Simulation summary

crystal  symmetry  case  theory  remark  result
a-SiO₂ surface at a coverage of 4.1 OH/nm²  -  band of the symmetric Si-C stretch of CH3 bonded to Si (mixed with the motion of the slab's own bonds; one mode per cell) at the reacting site before the step O-H* + O-SiMe2(NMe2)* → (O)2SiMe2* + HNMe2 (earlier: SiMe2(NMe2)2 binds at O-H and loses NMe2 as HNMe2), 1.5 nm² per periodic cell  PBEsol  not checked against measurements; one small patch, and a learned potential made the glass; less sure, as it couples to atoms that were held  absolute IR intensity A per cell (E-field perpendicular to the surface) 4.0 km/mol
beta-Si₃N₄  P6₃/m  arsenic incorporated on the nitrogen sublattice, charge +1, spin 1/2, on the N site with 3 Si at a mean 1.73 Å, about C3h symmetry, nucleus: N with 3 Si at 1.71 to 1.74 Å, 3.01 Å from the atom with the most spin, mean of 6 alike  HSE06  this charge is never the stable one  isotropic hyperfine parameter A_iso of ¹⁴N 2.16 MHz; ¹⁴N dipolar HFCC A_dip (A∥ = A_iso + 2A_dip) 0.76 MHz; ¹⁴N nuclear quadrupole coupling constant -2.18 MHz; asymmetry parameter η 0.30; Voronoi spin population of the atom 0.013 electrons; s-projected spin magnetization within the atom's PAW sphere 0.001 electrons
clean Cu(111) vs. methylated amorphous SiO₂ as a proxy for SiOCH, with Si-CH₃ and OH densities of 2.8 and 1.4 nm⁻²  -  initial uptake of RuO4 after the inhibitor (dimethylamino)trimethylsilane (100 Pa; a layer with a one-molecule gap in each cell wherever it stays, which leaves SiOCH with none), precursor gas at 10 Pa  transition-state theory on rev-vdW-DF2//r2SCAN+rVV10 (no better than guessing on published processes)  this method missed its lab check on sticking probabilities; first steps on ideal surfaces, not a film's selectivity; one patch of a glass that a learned potential made; the slab may have a lower form; this approach missed its lab check on selectivity; uptake on Cu(111) may be too high; uptake on SiOCH may be too low  log10 of the uptake selectivity for Cu(111) over SiOCH (ratio of rates) at 150 °C 13.8; log10 of the uptake selectivity for Cu(111) over SiOCH (ratio of rates) at 250 °C 11.9; log10 of the uptake selectivity for Cu(111) over SiOCH (ratio of rates) at 350 °C 10.6
a-Al₂O₃ with OH coverage of 7.2 nm⁻²  -  N atom (bonded to H, C and N; donating an H bond to O) of intact adsorbed 1,2,4-triazole, adsorbate coverage of 0.90 per nm²  r2SCAN on r2SCAN+rVV10 geometries  one small patch, and a learned potential made the glass; the surface is metastable, as it has a lower form  Bader charge on N in the ground state -0.90 e; N Bader charge (core-hole state, incl. hole charge) -0.95 e; number of electrons gained by the adsorbate on core-hole formation from Bader analysis, which overestimates the charge transfer 0.13